Simulation summary

According to r2SCAN+rVV10, La₆PtSe₅ (space group C2/m) has a perceptual lightness L* of 49, a CIELAB a* (+ red, − green) of 22, a b* of -5 and a colour coordinate C* (CIELAB) of 22.
At the r2SCAN level, Fe2Co4GaSi (space group R-3m) shows a Drude plasma frequency of 5.46 eV, an rms electron group velocity at E_F of 8.80 ×10⁵ m/s, a ρ·λ of 14.9 ×10⁻¹⁶ Ω m², an ω_p,min of 4.97 eV, a maximum plasma frequency of 5.69 eV and a resistivity × MFP along the best axis of 13.8 ×10⁻¹⁶ Ω m².
According to r2SCAN shifted to the HSE06 gap, AcGeIrO₆ (space group P3̄1c) has an ordinary refractive index at 589 nm of 1.67 and a refractive index at 589 nm for light polarized along c of 2.51.
According to HSE06, Tl₃La₂NpSe₆ (space group C2/m) has a calculated band gap of 2.00 eV.
At the r2SCAN level, V5Mo2Al (space group I4/mmm) shows an average V Bader charge of 0.41 e, an average Mo Bader charge of -0.92 e and an average Al Bader charge of -0.19 e.
According to r2SCAN, YSc4Se6 (space group Cmcm) has a worst-axis ρ_0λ of 189 ×10⁻¹⁶ Ω m².
At the r2SCAN+rVV10 level, Sr₂N (space group R3̄m) shows an electric field gradient V_zz at Sr of -0.20 ×10²¹ V/m², a strontium electric field gradient (EFG) asymmetry parameter of 0.00, a modulus of the strontium nuclear quadrupole coupling e²Qq/h of 1.45 MHz, a highest zero-field quadrupole resonance frequency of the Sr nuclei of 0.241 MHz, an electric field gradient V_zz at N of 0.82 ×10²¹ V/m² and a nitrogen electric field gradient (EFG) asymmetry parameter of 0.00.
According to r2SCAN, Sc₆SeS₅ (space group C2/m) has a Sc 3d PDOS per atom integrated over occupied states of 2.0, a scandium 3d band centre (filled states only, Fermi level at zero) of -3.56 eV, a Se 4p PDOS per atom integrated over occupied states of 4.8, a selenium 4p band centre (filled states only, Fermi level at zero) of -5.01 eV, a S 3p PDOS per atom integrated over occupied states of 4.8 and a sulfur 3p band centre (filled states only, Fermi level at zero) of -5.70 eV.
At the r2SCAN level, SrPtAl₂Ge (space group I4mm) shows a ΔH_f of -0.88 eV/atom.
At the r2SCAN level, NbRhAs₂ (space group Pnma) shows an As 4p PDOS per atom integrated over occupied states of 3.4 and an arsenic 4p band centre (filled states only, Fermi level at zero) of -4.17 eV.
At the r2SCAN+rVV10 level, RbLiSnS₂ (space group C2/m) shows a calculated band gap of 1.67 eV.
According to r2SCAN, YAuZn₂ (space group Cmcm) has a worst-axis ρ_0λ of 14.0 ×10⁻¹⁶ Ω m².